At the LAK level, a neutral interstitial O atom in GeSi7 (P-4m2, #115) (under -3% of biaxial strain in the (001) plane, 32-atom cell, Si-rich) (remark: doubtful: it includes the strain energy of another functional's geometry) shows a formation energy of -2.41 eV. At the GGA-PBE level, neutral antisite Pd on the Al sublattice in Li2PdAl (F-43m, #216) (32-atom cell, from the pure elements) shows a formation energy of 0.34 eV. At the PBE+D3 level, the neutral Zn vacancy in ZnAl2Se4 (I-4, #82) (35-atom cell, from the pure elements) (remark: doubtful: it includes the strain energy of another functional's geometry) shows a formation energy of 3.39 eV. According to GGA-PBEsol, the neutral Fe vacancy in rhombohedral FeF3 (R-3c, #167) (32-atom cell, F-rich) (remark: not the ground state; doubtful) has a formation energy of -2.98 eV. According to GGA-PBEsol, a neutral interstitial F atom in ScInAl2O6 (R3, #146) (40-atom cell, from the pure elements) has a formation energy of 1.75 eV. According to GGA-PBEsol, neutral antisite Ni on the Pt sublattice in FePtNi6 (Fm-3m, #225) (32-atom cell, from the pure elements) has a formation energy of 0.32 eV. At the PBE+D3(BJ) level, the neutral Zn vacancy (next to 2 S and 2 Te) in Cd2Zn2S3Te (Pmm2, #25) (32-atom cell, from the pure elements) (remark: doubtful: it includes the strain energy of another functional's geometry) shows a formation energy of 2.04 eV. At the LAK level, the neutral C vacancy (site 3 of 3) in Si7C3 (Cm, #8) (30-atom cell, Si-rich) (remark: doubtful: it includes the strain energy of another functional's geometry) shows a formation energy of -0.37 eV. At the PBE+D3(BJ) level, the neutral W vacancy (next to 2 Se and 4 Te) in WMoSe3Te (Imm2, #44) (24-atom cell, from the pure elements) shows a formation energy of 3.01 eV. At the GGA-PBEsol level, the neutral N vacancy in AlBNP (P3m1, #156) (under -1% of biaxial strain in the (0001) plane (on the ordered crystal's own axes), 36-atom cell, from the pure elements) (remark: doubtful: it includes the strain energy of another functional's geometry) shows a formation energy of 4.72 eV. According to optB86b-vdW, the neutral O vacancy in schiavinatoite (BNbO4) (36-atom cell, from the pure elements) (remark: doubtful: it includes the strain energy of another functional's geometry) has a formation energy of 5.18 eV. At the GGA-PBE level, neutral antisite Ni on the Pt sublattice in Hf2PtNiGe2 (P-4m2, #115) (24-atom cell, from the pure elements) shows a formation energy of 0.76 eV. At the GGA-PBEsol level, neutral antisite S on the Pb sublattice (next to 6 Te) in Pb4SnS2Te3 (C2/m, #12) (30-atom cell, from the pure elements) shows a formation energy of 1.98 eV. According to GGA-PBE, neutral antisite In on the Ga sublattice (site 2 of 2) in In2Ga2AlAs5 (Cm, #8) (30-atom cell, from the pure elements) (remark: doubtful) has a formation energy of 0.17 eV. According to MACE-MPA-0+D3(BJ) (machine-learned potential), a neutral Y interstitial in YGaN2 (P-4m2, #115) (32-atom cell, from the pure elements) has a formation energy of -0.99 eV. According to PET-OMat-S+D3(BJ) (machine-learned potential), the neutral Al vacancy (next to 1 Al and 3 S) in Al2SeS (P-6m2, #187) (32-atom cell, from the pure elements) has a formation energy of 2.67 eV.